Simulation summary

DFT-r2SCAN run on HgB4O7 in Pmn21, Si substituting for B (site 2 of 2), 1 in 16 finished: lattice constant a = 10.84 Å, lattice constant b = 4.455 Å, lattice constant c = 4.250 Å, mean distance from the doped site to its 4 nearest neighbours = 1.618 Å, change in volume per atom = 4.379 %
DFT-HSE06 run on SrPt4Ge12 in Im-3, Al substituting for Ge, 1 in 24 (remark: doubtful: this method may have relaxed the cell to another structure than the given one) finished: density of states within about 0.4 eV of the Fermi level = 0.401 states/eV per atom
vdW-DF-C09 run on WTa3C3(11-20) surface in R3m, slab thickness = 4.6 Å finished: computed band gap = 0.00 eV
DFT-r2SCAN run on CaZnAl, (100) film, about 9 Å thick (on the ordered crystal's own axes), with In for the outermost Al finished: work function = 3.76 eV